crystal  space group  case  method  remark  effective activation energy at 300 °C of diffusion by the Ca vacancy, formation plus migration (along a) [eV]  effective activation energy at 300 °C of diffusion by the Ca interstitial, formation plus migration (along a) [eV]
calcium monosilicide  #63  0.2 at% Ca above stoichiometry  RPBE + dilute-defect thermodynamics  the same calculation in r2SCAN missed its lab check on diffusion in compounds  3.62  3.15